Computed values

- rhombohedral Sr₃V₂O₈ (strontium orthovanadate) (R3̄m), +2.4% uniaxial deformation along [0001], cell otherwise fixed: vdW-DF electron effective mass m* 2.30 mₑ